Q: What does HSE06 + SOC give for n-type carriers in BaSr$_4$Te$_5$ (I4/mmm, #139)?
A: The thermopower S with 1e+18 carriers/cm³ at 300 K is -437 μV/K, the thermopower S with 1e+19 carriers/cm³ at 300 K is -247 μV/K, the thermopower S with 1e+20 carriers/cm³ at 300 K is -100 μV/K and the thermopower S with 1e+21 carriers/cm³ at 300 K is -22 μV/K.

Task: estimate the HSE06 result for Ti$_3$TeS$_8$ (R$\bar{3}$m, #166).
Answer: ε$_∞$ 12.1, refractive index n 3.48, n$_{max}$ − n$_{min}$ 1.746, optical reflectivity at photon energies below E$_g$ 0.307 and α$_e$ 48.0 Å³ per formula unit